Compound; Space group; Functional; Remark; Bulk over shear modulus; Longitudinal sound speed [km/s]; Transverse sound speed [km/s]; Mean sound speed [km/s]; Debye temperature [K]; Minimum lattice thermal conductivity [W/(m K)]
tetragonal MnPd₁₂Cu₃; P4/mmm, No. 123; r²SCAN; metallic, and in good metals electrons carry most of the heat; 3.31; 4.71; 2.19; 2.46; 302; 0.86
monoclinic K₃PdF₆; P2₁/c, No. 14; r²SCAN; -; 3.09; 4.09; 1.95; 2.19; 253; 0.67